{"compound": "HfNi2Si2", "space_group": "I4/mmm", "system": "-0.5% uniaxial strain along [110]", "method": "PET-OMAD-S (machine-learned potential)", "strain energy [meV/atom]": 0.182, "uniaxial tensile stress (negative in compression) [GPa]": -0.928}
{"compound": "M'-type LuTaO4", "system": "+1% biaxial strain in the (100) plane", "method": "r2SCAN", "calculated smallest direct gap [eV]": 4.902}
{"compound": "HfCoNiSi3", "space_group": "R3m", "system": "+1.5% biaxial strain in the (0001) plane, other dimensions held", "method": "HSE06", "calculated band gap [eV]": 0.0}
{"compound": "PbSnTe2", "space_group": "P4/mmm", "method": "r2SCAN", "relative energy E_rel (reference: Pmm2 ordering) [meV/atom]": 3.491}
{"compound": "SnSi2O6", "space_group": "C2", "method": "HSEsol", "calculated smallest direct gap [eV]": 5.347}
{"compound": "Fe5B2Si", "space_group": "I4/mcm", "system": "at 6 GPa", "method": "PBEsol+DMFT", "largest long-lived d-shell local moment in the paramagnetic state [μ_B]": 0.827, "max. instantaneous d moment [μ_B]": 1.889, "quasiparticle mass renormalisation": 2.111}
{"compound": "Bi4SSe5", "space_group": "C2/m", "method": "PBEsol", "heat of formation [eV atom⁻¹]": -0.3}
{"compound": "NbCoNiAl", "space_group": "P-43m", "method": "LDA", "spin polarisation near the Fermi level [%]": -16.44, "highest spin moment of any atom [μ_B]": 1.026}
{"compound": "VAu3", "space_group": "I4/mmm", "method": "PBEsol", "remark": "not the ground state", "volume per atom [Å^3/atom]": 16}
{"compound": "NbV2Si", "space_group": "Ama2", "system": "+1% biaxial strain in the (100) plane, other dimensions held", "method": "LDA", "DOS within ~0.2 eV of E_F [states/eV per atom]": 1.455}
{"compound": "Hf2Pt3S5Se5", "space_group": "P3m1", "method": "r²SCAN+D3(BJ)", "volume per atom [Å^3/atom]": 21}
{"compound": "C22H14N2", "space_group": "P21/c", "system": "at 3 GPa", "method": "BEEF-vdW", "calculated smallest direct gap [eV]": 2.085}